Computed values

formula, space group, functional, result, experimental value
tetragonal PtMg8, No. 139, DFT (r2SCAN), R at λ = 450 nm 82 %; R at λ = 550 nm 82 %; R at λ = 633 nm 80 %; R at λ = 650 nm 79 %, -
Zr4CuO2, Cmcm, DFT (r2SCAN), "Zr 4d orbital occupancy per atom 2.9; zirconium 4d band centre (filled states only, Fermi level at zero) -2.48 eV; Cu 3d orbital occupancy per atom 9.6; copper 3d band centre (filled states only, Fermi level at zero) -3.83 eV; O 2p orbital occupancy per atom 4.8; oxygen 2p band centre (filled states only, Fermi level at zero) -7.27 eV", -
monoclinic CePb3Na2Se6, No. 12, hybrid DFT (HSE06), computed band gap Eg 1.34 eV, -
orthorhombic HfNF, No. 59, r2SCAN+rVV10, shortest Hf–N distance 2.11 angstrom; shortest Hf–F distance 2.18 angstrom, -
tetragonal MnBaS2, No. 129, r2SCAN+rVV10 shifted to the HSE06 gap, long-wavelength refractive index 2.41; ε∞ 5.82; real refractive index (589 nm) 2.63; long-wavelength birefringence 0.094; 589 nm birefringence 0.166; direct absorption onset at α = 1 μm⁻¹ 2.45 eV, -
tarbuttite (Zn2PO5H), -, GW (G0W0@r2SCAN), "computed smallest direct band-gap energy Eg,dir 6.63 eV; quasiparticle weight at the valence band maximum 0.80; QP renormalization factor Z_CBM 0.86; computed SOC-corrected band gap 6.53 eV; computed smallest same-k valence-to-conduction gap with SOC 6.63 eV", -
orthorhombic Al2WV5, No. 55, DFT (r2SCAN), mean atomic volume 14.0 Å³ per atom, -
cubic TaMn2Si, No. 225, DFT (r2SCAN), Mn 3d partial density of states at the Fermi level per eV per Mn atom 1.19; Ta 5d partial density of states at the Fermi level per eV per Ta atom 0.034; Si 3p partial density of states at the Fermi level per eV per Si atom 0.050, -
CaNi2Al3, Cmcm, DFT (r2SCAN), 400–700 nm absorption cross section per volume of a sphere in water in the small-particle limit 17 μm²/μm³; 700–1350 nm absorption cross section per volume of a sphere in water in the small-particle limit 7.6 μm²/μm³, -
monoclinic Ni2Ge3O8, No. 12, hybrid DFT (HSE06), "computed smallest direct band-gap energy Eg,dir 4.19 eV", -
monoclinic ThBaTl2S4, No. 10, r2SCAN+rVV10, computed band gap Eg 1.75 eV, -
tetragonal AuNiLaSi2, No. 119, DFT (r2SCAN), enthalpy of formation -0.70 eV per atom, -
tetragonal ordered Hf0.5Zr4.5In, No. 123, DFT (r2SCAN), D(EF) 0.86 per eV per atom, -
trigonal Ga2Au2YLa, No. 164, DFT (r2SCAN), unscreened Drude plasma energy 3.74 eV; smallest principal value of unscreened ħω_p 3.57 eV; lowest plasmon energy ħω_pl 12.54 eV; negative of the ratio of the real to the imaginary part of the permittivity at 633 nm 0.11; αs (opaque sample) 46 %; visible light transmittance of a 10 nm film 32 %, -
C28H30N4O2S2, P-1, hybrid DFT (HSE06), "computed smallest direct band-gap energy Eg,dir 1.68 eV; computed SOC-corrected band gap 1.46 eV", -
monoclinic InGeTe3, No. 11, r2SCAN+rVV10, mean Bader effective charge QB of In 0.79 e; mean Bader effective charge QB of Ge 0.44 e; mean Bader effective charge QB of Te -0.41 e, -
cubic Zn4Li3RbF12, No. 204, r2SCAN + spin-orbit coupling, valence-band spin splitting 0.00 meV; valence-band spin-splitting strength αv 0.00 eV Å; energy separation of the spin-split conduction bands 0.00 meV; CB spin-splitting coefficient α 0.00 eV Å, -
Ca2SnRuO6, P21/c, DFT (r2SCAN), E_above_hull 39 meV atom⁻¹; cohesive energy per atom 5.33 eV per atom; mass per unit volume 5.51 g/cm^3; SOC-corrected formation energy -2.247 eV per atom, -
orthorhombic SbF3, No. 40, r2SCAN+rVV10, enthalpy of formation -2.51 eV per atom, "formation enthalpy -915.5 kJ/mol (orthorhombic, 298 K)"
orthorhombic Rh3MgB, No. 38, DFT (r2SCAN), plasma frequency 5.19 eV; square root of the mean-square Fermi velocity 4.41 ×10⁵ m/s; ρ0λ product 8.73 ×10⁻¹⁶ Ω m²; plasma frequency along the direction where it is lowest 4.50 eV; maximum plasma frequency 6.12 eV; resistivity–mean free path product along the best axis 5.96 ×10⁻¹⁶ Ω m², -
ZrS, I41md, DFT (r2SCAN), enthalpy of formation -1.84 eV per atom, -
cubic GaRhMnNb, No. 216, DFT (r2SCAN), AFM ordering temperature (TN) 426 K; T_ord (mean field) 613 K; Curie–Weiss θ -510 K; width of the magnon spectrum 147 meV; maximum spin wave speed c_max 56 km/s; min. magnon speed 43 km/s, -
InHfTaO6, P-31c, r2SCAN + spin-orbit coupling, Eg (r2SCAN+SOC) 3.60 eV, -
Sr2RhCu, Amm2, DFT (r2SCAN), D(EF) 0.37 per eV per atom, -
monoclinic Mn3Cu3Te2O16, No. 8, r2SCAN+U, plasma frequency 0.87 eV; square root of the mean-square Fermi velocity 1.52 ×10⁵ m/s; ρ0λ product 104 ×10⁻¹⁶ Ω m²; plasma frequency along the direction where it is lowest 0.28 eV; maximum plasma frequency 1.37 eV; resistivity–mean free path product along the best axis 45.3 ×10⁻¹⁶ Ω m², -
tetragonal Co2LiF6, No. 102, r2SCAN+U, AFM ordering temperature (TN) 104 K; T_ord (mean field) 165 K; Curie–Weiss θ -124 K; width of the magnon spectrum 30 meV; maximum spin wave speed c_max 6.9 km/s; min. magnon speed 4.6 km/s, -
monoclinic Cr3GaLi4O8, No. 10, r2SCAN+U, E_above_hull 12 meV atom⁻¹; mass per unit volume 4.52 g/cm^3, -
tetragonal FeCu4Se4, No. 121, hybrid DFT (HSE06), computed band gap Eg 0.00 eV, -
monoclinic ZnCu5, No. 12, DFT (r2SCAN), elastic stiffness C46 0.3 GPa, -
Ca3PbTi4O12, Pm, DFT (r2SCAN), mean atomic volume 11.5 Å³ per atom, -
monoclinic CuPd2Ba8, No. 12, r2SCAN+rVV10, worst-axis ρ0λ 75.5 ×10⁻¹⁶ Ω m²; transport spin polarization -11 %, -
monoclinic CoSc2Si3, No. 8, DFT (r2SCAN), Sc 3d partial density of states at the Fermi level per eV per Sc atom 0.74; Co 3d partial density of states at the Fermi level per eV per Co atom 0.79; Si 3p partial density of states at the Fermi level per eV per Si atom 0.22, -